DFT results

- Cu2GeTe3 (Cm), Cm order: MACE-MPA-0 (machine-learned potential) formation energy per atom -0.09 eV atom⁻¹ [observed: Cu2GeTe3 (phase not stated): formation enthalpy = -92 kJ/mol (298 K, EMF)]
- Ge2SnS2Te (P-3m1): PET-OMAD-S (machine-learned potential) min. optical phonon freq. at Γ (imag. as negative) -68.82 cm-1